Calculated properties

orthorhombic SiH4Te (Amm2) | r2SCAN+rVV10 shifted to the HSE06 gap | long-wavelength refractive index 1.94 | ε_∞ 3.76 | index of refraction at 589 nm 2.02 | Δn(λ → ∞) 0.425 | birefringence at 589 nm 0.506 | constringence 17
tetragonal C20H8O6 (I41md) | r2SCAN+rVV10 shifted to the HSE06 gap | long-wavelength refractive index 1.93 | ε_∞ 3.72 | index of refraction at 589 nm 2.06 | Δn(λ → ∞) 0.387 | birefringence at 589 nm 0.487 | E_onset (direct absorption, α = 1/μm) 2.71 eV
C16H10BrF3N2O (P-1) | r2SCAN+rVV10 shifted to the HSE06 gap | long-wavelength refractive index 1.70 | ε_∞ 2.89 | index of refraction at 589 nm 1.74 | Δn(λ → ∞) 0.237 | birefringence at 589 nm 0.285 | constringence 24
tetragonal barium lead selenide Ba4PbSe5 (I4) | r2SCAN shifted to the HSE06 gap + spin-orbit coupling | long-wavelength refractive index 2.41 | ε_∞ 5.80 | index of refraction at 589 nm 2.64 | Δn(λ → ∞) 0.018 | birefringence at 589 nm 0.086 | constringence 6.0
monoclinic yttrium telluride Y2Te3 (C2/m) | r2SCAN shifted to the HSE06 gap + spin-orbit coupling | long-wavelength refractive index 2.87 | ε_∞ 8.25 | index of refraction at 589 nm 3.79 | Δn(λ → ∞) 0.046 | birefringence at 589 nm 0.081 | E_onset (direct absorption, α = 1/μm) 1.94 eV
tetragonal Rb2CdCl2F2 (I4/mmm) | r2SCAN+rVV10 shifted to the HSE06 gap | long-wavelength refractive index 1.61 | ε_∞ 2.60 | index of refraction at 589 nm 1.63 | Δn(λ → ∞) 0.054 | birefringence at 589 nm 0.059 | constringence 53
monoclinic barium strontium tin selenide Ba2SrSnSe4 (P2/m) | r2SCAN+rVV10 shifted to the HSE06 gap | long-wavelength refractive index 2.55 | ε_∞ 6.51 | index of refraction at 589 nm 2.81 | Δn(λ → ∞) 0.039 | birefringence at 589 nm 0.060 | E_onset (direct absorption, α = 1/μm) 2.56 eV
CsTlZnBr4 (P21/m) | r2SCAN shifted to the HSE06 gap + spin-orbit coupling | long-wavelength refractive index 1.92 | ε_∞ 3.68 | index of refraction at 589 nm 1.98 | Δn(λ → ∞) 0.052 | birefringence at 589 nm 0.059 | constringence 22
trigonal KAgSO4 (P31c) | r2SCAN shifted to the HSE06 gap | long-wavelength refractive index 1.60 | ε_∞ 2.56 | index of refraction at 589 nm 1.61 | Δn(λ → ∞) 0.011 | birefringence at 589 nm 0.012 | constringence 60
monoclinic sodium manganese zirconium selenide Na2MnZr2Se6 (C2/m) | r2SCAN+rVV10 shifted to the HSE06 gap | long-wavelength refractive index 2.75 | ε_∞ 7.59 | index of refraction at 589 nm 3.55 | Δn(λ → ∞) 0.422 | birefringence at 589 nm 1.279 | E_onset (direct absorption, α = 1/μm) 1.82 eV
poitevinite (CuSO4·H2O) | r2SCAN shifted to the HSE06 gap | long-wavelength refractive index 1.67 | ε_∞ 2.78 | index of refraction at 589 nm 1.69 | Δn(λ → ∞) 0.080 | birefringence at 589 nm 0.091 | constringence 38
monoclinic cesium rubidium bismuth chloride Cs2RbBiCl6 (P21/c) | r2SCAN+rVV10 shifted to the HSE06 gap | long-wavelength refractive index 1.74 | ε_∞ 3.04 | index of refraction at 589 nm 1.78 | Δn(λ → ∞) 0.012 | birefringence at 589 nm 0.013 | constringence 26
cubic Na3AlH6 | r2SCAN shifted to the HSE06 gap | long-wavelength refractive index 1.72 | ε_∞ 2.95 | index of refraction at 589 nm 1.76 | constringence 25 | E_onset (direct absorption, α = 1/μm) 4.82 eV | calculated optical absorption onset relative to E_g 1.27 eV
α-(O2)AuF6 | r2SCAN+rVV10 shifted to the HSE06 gap | long-wavelength refractive index 2.08 | ε_∞ 4.33 | index of refraction at 589 nm 2.44 | Δn(λ → ∞) 0.453 | birefringence at 589 nm 1.475 | E_onset (direct absorption, α = 1/μm) 1.80 eV
hexagonal BaAsN (P-6m2) | r2SCAN+rVV10 shifted to the HSE06 gap | long-wavelength refractive index 3.83 | ε_∞ 14.6 | index of refraction at 589 nm 2.17 | Δn(λ → ∞) 0.766 | birefringence at 589 nm 0.358 | E_onset (direct absorption, α = 1/μm) 0.81 eV
monoclinic lanthanum aluminum oxide La4Al2O9 (P21/c) | r2SCAN shifted to the HSE06 gap | long-wavelength refractive index 1.86 | ε_∞ 3.46 | index of refraction at 589 nm 1.89 | Δn(λ → ∞) 0.012 | birefringence at 589 nm 0.012 | constringence 43
CeMn2Ge4O12 (P4/nbm) | r2SCAN+U shifted to the HSE06 gap | long-wavelength refractive index 1.96 | ε_∞ 3.84 | index of refraction at 589 nm 1.67 | Δn(λ → ∞) 0.025 | birefringence at 589 nm 0.046 | E_onset (direct absorption, α = 1/μm) 1.75 eV
monoclinic FrVP2S7 (C2) | r2SCAN+rVV10 shifted to the HSE06 gap | long-wavelength refractive index 2.19 | ε_∞ 4.80 | index of refraction at 589 nm 2.29 | Δn(λ → ∞) 0.172 | birefringence at 589 nm 0.231 | E_onset (direct absorption, α = 1/μm) 2.48 eV
Ag2GaAlO4 (I-4) | r2SCAN shifted to the HSE06 gap | long-wavelength refractive index 1.94 | ε_∞ 3.78 | index of refraction at 589 nm 2.04 | Δn(λ → ∞) 0.019 | birefringence at 589 nm 0.009 | E_onset (direct absorption, α = 1/μm) 2.31 eV
monoclinic K4GeO4 (P21/c) | r2SCAN shifted to the HSE06 gap | long-wavelength refractive index 1.61 | ε_∞ 2.59 | index of refraction at 589 nm 1.63 | Δn(λ → ∞) 0.011 | birefringence at 589 nm 0.012 | constringence 41
orthorhombic Ba-Sr-Bi compound Ba2SrBi2 (Ibam) | r2SCAN shifted to the HSE06 gap + spin-orbit coupling | long-wavelength refractive index 3.06 | ε_∞ 9.34 | index of refraction at 589 nm 3.34 | Δn(λ → ∞) 0.150 | birefringence at 589 nm 0.517 | E_onset (direct absorption, α = 1/μm) 0.83 eV
orthorhombic ordered Rb0.2K0.8Br (Immm) | r2SCAN+rVV10 shifted to the HSE06 gap | long-wavelength refractive index 1.61 | ε_∞ 2.59 | index of refraction at 589 nm 1.63 | Δn(λ → ∞) 0.001 | birefringence at 589 nm 0.001 | constringence 39
tetragonal NaPa(AsO4)2 (I-4m2) | r2SCAN shifted to the HSE06 gap | long-wavelength refractive index 1.89 | ε_∞ 3.59 | index of refraction at 589 nm 1.94 | Δn(λ → ∞) 0.133 | birefringence at 589 nm 0.146 | constringence 28
C-type VP3O9 (Cc) | r2SCAN+U shifted to the HSE06 gap | long-wavelength refractive index 1.64 | ε_∞ 2.69 | index of refraction at 589 nm 1.66 | Δn(λ → ∞) 0.020 | birefringence at 589 nm 0.023 | constringence 51
NbSbO4 (Pna21) | r2SCAN shifted to the HSE06 gap | long-wavelength refractive index 2.31 | ε_∞ 5.33 | index of refraction at 589 nm 2.41 | Δn(λ → ∞) 0.039 | birefringence at 589 nm 0.045 | constringence 17; vs experiment: refractive index = 2.46 (stibiocolumbite, at 589 nm, greatest principal value)
CoIn2SnO6 (R3) | r2SCAN+U shifted to the HSE06 gap | long-wavelength refractive index 2.03 | ε_∞ 4.10 | index of refraction at 589 nm 2.09 | Δn(λ → ∞) 0.049 | birefringence at 589 nm 0.055 | E_onset (direct absorption, α = 1/μm) 3.30 eV
tetragonal Y2PoO2 (I4/mmm) | r2SCAN shifted to the HSE06 gap | long-wavelength refractive index 2.69 | ε_∞ 7.26 | index of refraction at 589 nm 3.05 | Δn(λ → ∞) 0.351 | birefringence at 589 nm 0.651 | E_onset (direct absorption, α = 1/μm) 2.39 eV
monoclinic lithium titanium tin oxide Li4TiSnO6 (C2) | r2SCAN shifted to the HSE06 gap | long-wavelength refractive index 1.94 | ε_∞ 3.74 | index of refraction at 589 nm 1.98 | Δn(λ → ∞) 0.078 | birefringence at 589 nm 0.086 | constringence 32
orthorhombic zinc beryllium sulfide ZnBeS2 (Pmn21) | r2SCAN shifted to the HSE06 gap | long-wavelength refractive index 2.26 | ε_∞ 5.13 | index of refraction at 589 nm 2.33 | Δn(λ → ∞) 0.034 | birefringence at 589 nm 0.039 | constringence 26
triclinic V4O3F9 (P1) | r2SCAN+U shifted to the HSE06 gap | long-wavelength refractive index 1.92 | ε_∞ 3.69 | index of refraction at 589 nm 2.08 | Δn(λ → ∞) 0.199 | birefringence at 589 nm 0.228 | E_onset (direct absorption, α = 1/μm) 2.52 eV
triclinic Sr2P4O12·6H2O (P-1) | r2SCAN shifted to the HSE06 gap | long-wavelength refractive index 1.54 | ε_∞ 2.36 | index of refraction at 589 nm 1.55 | Δn(λ → ∞) 0.027 | birefringence at 589 nm 0.027 | constringence 85
rhombohedral calcium actinium bismuth telluride CaAcBiTe (R3m) | r2SCAN shifted to the HSE06 gap + spin-orbit coupling | long-wavelength refractive index 3.17 | ε_∞ 10.0 | index of refraction at 589 nm 3.39 | Δn(λ → ∞) 0.056 | birefringence at 589 nm 0.074 | E_onset (direct absorption, α = 1/μm) 1.06 eV